First-principles data

Formula & System & Functional & Remark & Fermi energy, from the orthorhombic Hf0.5Zr0.5O2 VBM, at which charge states -1 and -2 are equally stable [eV] \\
\hline
O vacancy with 2 N in place of 2 O beside it near the interface of orthorhombic Hf0.5Zr0.5O2(100) on amorphous SiO2 & 0.3 Å beyond interface 1, inside orthorhombic Hf0.5Zr0.5O2 & r²SCAN & one site in one model; a metastable level in HSE06; the same calculation in HSE06 missed its lab check & 2.94 \\